CsCuS<sub>4</sub> [P2<sub>1</sub>2<sub>1</sub>2<sub>1</sub>, No. 19] by r2SCAN+SOC (remark: The holes are so heavy that they may hop rather than move in bands, which the calculation assumes) => undoped Seebeck coefficient (b, 900 K) -14 μV/K
PrZn3P3 [P63/mmc] by HSE => undoped Seebeck coefficient (a, 300 K) -60 μV/K, undoped Seebeck coefficient (a, 600 K) -72 μV/K, undoped Seebeck coefficient (a, 900 K) -85 μV/K